## InGaZnO4 quenched into the amorphous state at 270 K ps⁻¹, H atom (neighbours Ga at 1.55 Å (which has 3 O); nearest O at 2.71 and 2.74 Å) at interstitial H (charge -1; as H on metal; nearest metals Ga at 1.6 Å, Zn at 3.0 Å, In at 3.0 Å, Zn at 3.1 Å and Ga at 3.2 Å)
HSE06 on r2SCAN geometries results
remark: such values missed their lab check, which had only other elements; a learned potential made the glass; usually not the lowest form at this charge; includes a lasting rearrangement of the glass
C_Q(²H): 0.080 MHz
electric field gradient asymmetry parameter: 0.04

## non-crystalline In-Ga oxide of metal composition In:Ga = 1:1, H atom (neighbours Ga at 1.76 Å (which has 4 O), In at 1.98 Å (4 O); nearest O at 2.47 and 2.53 Å) at interstitial H (charge -1; as H on metal; nearest metals Ga at 1.8 Å, In at 2.0 Å, In at 2.7 Å, In at 3.1 Å and In at 3.4 Å)
LAK on r2SCAN geometries results
remark: such values missed their lab check, which had only other elements; a learned potential made the glass; usually not the lowest form at this charge; includes a lasting rearrangement of the glass
C_Q(²H): 0.069 MHz
electric field gradient asymmetry parameter: 0.05

## a-In–Ga–Zn–O with cation ratio In:Ga:Zn = 4:1:1, H atom (of a hydroxyl; nearest O at 0.973 and 2.50 Å; its O has In at 2.12 Å (which has 6 O), Zn at 2.13 Å (5 O), In at 2.31 Å (6 O)) at interstitial H (charge -1; as a hydroxyl; nearest metals In at 2.5 Å, Zn at 2.6 Å, In at 2.7 Å, In at 2.7 Å and In at 3.0 Å)
LAK on r2SCAN geometries results
remark: such values missed their lab check, which had only other elements; a learned potential made the glass; it may ionize in a larger cell; metals trap two of the electrons, and in HSE06 such forms are almost never as stable as charge +1
C_Q(²H): 0.275 MHz
electric field gradient asymmetry parameter: 0.05

## amorphous In-Ga-Zn oxide (In:Ga:Zn = 3:1:1), H atom (of a hydroxyl; nearest O at 0.972 and 2.93 Å; its O has In at 2.27 Å (which has 6 O), In at 2.28 Å (6 O), In at 2.62 Å (6 O)) at interstitial H (charge +1; as a hydroxyl; nearest metals In at 2.6 Å, In at 2.6 Å, In at 3.0 Å, Ga at 3.2 Å and In at 3.8 Å)
r²SCAN results
remark: such values missed their lab check, which had only other elements; a learned potential made the glass
C_Q(²H): 0.291 MHz
electric field gradient asymmetry parameter: 0.05

## a-In–Ga–Zn–O with cation ratio In:Ga:Zn = 1:3:2, H atom (neighbours Ga at 1.54 Å (which has 3 O), Zn at 2.07 Å (3 O); nearest O at 2.51 and 2.60 Å) at an O vacancy holding two H (charge 0; as two H on metals; the missing O was bonded to 1 In, 1 Ga and 2 Zn; nearest metals Zn at 1.7 Å, Ga at 1.9 Å, Zn at 2.3 Å, In at 2.4 Å and Zn at 3.5 Å)
r²SCAN results
remark: such values missed their lab check, which had only other elements; a learned potential made the glass
C_Q(²H): 0.081 MHz
electric field gradient asymmetry parameter: 0.16

## amorphous In-Ga-Zn oxide (In:Ga:Zn = 5:1:6), H atom (of a hydroxyl; nearest O at 0.994 and 1.73 Å; its O has In at 2.14 Å (which has 5 O), In at 2.20 Å (6 O), Zn at 2.47 Å (5 O)) at interstitial H (charge +1; as a hydroxyl; nearest metals In at 2.5 Å, In at 2.7 Å, In at 2.7 Å, Zn at 2.8 Å and Zn at 3.0 Å)
HSE06 on r2SCAN geometries results
remark: such values missed their lab check, which had only other elements; a learned potential made the glass
C_Q(²H): 0.207 MHz
electric field gradient asymmetry parameter: 0.09

## a-In–Ga–Zn–O with cation ratio In:Ga:Zn = 2:2:1, H atom (neighbours In at 1.75 Å (which has 3 O); nearest O at 2.75 and 2.99 Å) at interstitial H (charge -1; as H on metal; nearest metals In at 1.7 Å, In at 3.1 Å, In at 3.2 Å, Ga at 3.4 Å and Ga at 3.5 Å)
r²SCAN results
remark: such values missed their lab check, which had only other elements; a learned potential made the glass; usually not the lowest form at this charge; includes a lasting rearrangement of the glass
C_Q(²H): 0.055 MHz
electric field gradient asymmetry parameter: 0.08

## non-crystalline In-Zn oxide of metal composition In:Zn = 1:3, H atom (neighbours Zn at 1.64 Å (which has 3 O), Zn at 1.70 Å (3 O); nearest O at 2.74 and 2.75 Å; H at 2.15 Å) at an O vacancy holding two H (charge 0; as two H on metals; the missing O was bonded to 1 In and 3 Zn; nearest metals Zn at 1.9 Å, Zn at 2.1 Å, Zn at 2.2 Å, In at 2.3 Å and Zn at 3.0 Å)
r²SCAN results
remark: such values missed their lab check, which had only other elements; a learned potential made the glass
C_Q(²H): 0.075 MHz
electric field gradient asymmetry parameter: 0.21

## a-In–Ga–Zn–O with cation ratio In:Ga:Zn = 1:1:4, H atom (neighbours Ga at 1.77 Å (which has 3 O), Ga at 1.91 Å (3 O), Zn at 1.98 Å (4 O); nearest O at 2.75 and 2.80 Å) at an O vacancy holding two H (charge +2; as one H on metal and a hydroxyl; the missing O was bonded to 2 Ga and 1 Zn; nearest metals Ga at 1.8 Å, Zn at 1.9 Å, Ga at 2.0 Å, Ga at 3.2 Å and Ga at 3.4 Å)
r²SCAN results
remark: such values missed their lab check, which had only other elements; a learned potential made the glass; the sign means little, as η is near 1
C_Q(²H): -0.040 MHz
electric field gradient asymmetry parameter: 0.90

## amorphous In-Ga-Zn oxide (In:Ga:Zn = 1:3:6), H atom (neighbours Ga at 1.64 Å (which has 4 O), Zn at 1.92 Å (4 O); nearest O at 2.42 and 2.48 Å) at interstitial H (charge -1; as H on metal; nearest metals Ga at 1.6 Å, Zn at 1.9 Å, Ga at 2.5 Å, Zn at 3.2 Å and Zn at 3.5 Å)
HSE06 on r2SCAN geometries results
remark: such values missed their lab check, which had only other elements; a learned potential made the glass; usually not the lowest form at this charge
C_Q(²H): 0.049 MHz
electric field gradient asymmetry parameter: 0.74

## amorphous Ga-Zn oxide (Ga:Zn = 5:1), H atom (neighbours Ga at 1.64 Å (which has 3 O), Ga at 1.94 Å (4 O); nearest O at 2.60 and 2.78 Å) at an O vacancy holding one H (charge +1; as H on metal; the missing O was bonded to 2 Ga and 1 Zn; nearest metals Ga at 1.9 Å, Ga at 2.0 Å, Ga at 3.2 Å, Ga at 3.3 Å and Zn at 3.5 Å)
r²SCAN results
remark: such values missed their lab check, which had only other elements; a learned potential made the glass
C_Q(²H): 0.070 MHz
electric field gradient asymmetry parameter: 0.14

## am-In2O3, H atom (of a hydroxyl; nearest O at 0.982 and 1.92 Å; its O has In at 2.09 Å (which has 5 O), In at 2.40 Å (4 O), In at 2.49 Å (6 O)) at interstitial H (charge -1; as a hydroxyl; nearest metals In at 2.7 Å, In at 2.8 Å, In at 2.9 Å, In at 3.0 Å and In at 3.1 Å)
r²SCAN results
remark: such values missed their lab check, which had only other elements; a learned potential made the glass; it may ionize in a larger cell; metals trap two of the electrons, and in HSE06 such forms are almost never as stable as charge +1
C_Q(²H): 0.247 MHz
electric field gradient asymmetry parameter: 0.02

## amorphous In-Ga-Zn oxide (In:Ga:Zn = 5:1:3), H atom (neighbours Zn at 1.71 Å (which has 3 O), In at 1.90 Å (5 O); nearest O at 2.58 and 2.63 Å) at interstitial H (charge -1; as H on metal; nearest metals Zn at 1.7 Å, In at 1.9 Å, In at 2.9 Å, Zn at 3.1 Å and In at 3.5 Å)
r²SCAN results
remark: such values missed their lab check, which had only other elements; a learned potential made the glass; usually not the lowest form at this charge; includes a lasting rearrangement of the glass
C_Q(²H): 0.053 MHz
electric field gradient asymmetry parameter: 0.43

## a-In–Ga–Zn–O with cation ratio In:Ga:Zn = 2:1:2, H atom (neighbours Ga at 1.69 Å (which has 4 O), Zn at 1.69 Å (4 O); nearest O at 2.53 and 2.72 Å) at an O vacancy holding two H (charge 0; as two H on metals; the missing O was bonded to 2 In, 1 Ga and 1 Zn; nearest metals Zn at 1.9 Å, In at 2.2 Å, Ga at 2.3 Å, In at 2.6 Å and Zn at 3.1 Å)
r²SCAN results
remark: such values missed their lab check, which had only other elements; a learned potential made the glass; includes a lasting rearrangement of the glass
C_Q(²H): 0.081 MHz
electric field gradient asymmetry parameter: 0.14

## amorphous In-Ga-Zn oxide (In:Ga:Zn = 4:2:3), H atom (neighbours Zn at 1.70 Å (which has 4 O), Zn at 1.71 Å (3 O); nearest O at 2.77 and 2.99 Å) at an O vacancy holding one H (charge +1; as H on metal; the missing O was bonded to 1 In, 1 Ga and 2 Zn; nearest metals Zn at 1.9 Å, Zn at 2.0 Å, Ga at 2.9 Å, Ga at 3.0 Å and In at 3.7 Å)
r²SCAN results
remark: such values missed their lab check, which had only other elements; a learned potential made the glass; includes a lasting rearrangement of the glass
C_Q(²H): -0.039 MHz
electric field gradient asymmetry parameter: 0.72

## a-In–Ga–Zn–O with cation ratio In:Ga:Zn = 1:1:2, H atom (neighbours Zn at 1.64 Å (which has 3 O), Ga at 2.02 Å (4 O); nearest O at 2.39 and 2.65 Å) at an O vacancy holding one H (charge -1; as H on metal; the missing O was bonded to 1 In, 1 Ga and 2 Zn; nearest metals In at 1.7 Å, In at 2.1 Å, Zn at 2.2 Å, Ga at 2.7 Å and Zn at 3.2 Å)
HSE06 on r2SCAN geometries results
remark: such values missed their lab check, which had only other elements; a learned potential made the glass; metals trap two of the electrons, and in HSE06 such forms are almost never as stable as charge +1; includes a lasting rearrangement of the glass
C_Q(²H): 0.059 MHz
electric field gradient asymmetry parameter: 0.25